With MN15-L, we obtain for antiperovskite La3InO in Pm-3m (+2.25% uniaxial strain along [110]) a density of states within about 0.2 eV of the Fermi level of 0.583 states/eV per atom.